Computed values

According to r2SCAN+rVV10, rhombohedral Na2PtBr6 (sodium hexabromoplatinate(IV)) [R-3] has a shear modulus of 9.3 GPa, an elastic modulus (E) of 23.6 GPa, a Poisson's ratio ν of 0.27, a calculated density of 4.84 g/cm^3, a hydrostatic bulk modulus of 16.4 GPa and an A^U of 0.82.
According to r2SCAN shifted to the HSE06 gap, BiTiSbO6 [P-31c] has a n_⊥c (λ = 589 nm) of 2.33 and a refractive index along the c axis at 589 nm of 2.30.
According to HSE06, monoclinic S3ScTl3 [P2_1/m] has a computed smallest direct gap of 2.05 eV, a computed SOC-corrected band gap of 1.07 eV and a computed minimum direct band gap with spin-orbit coupling of 1.86 eV.
At the HSE06 level, triclinic C20H12N2O2 [P-1] shows a computed bandgap of 2.0 eV.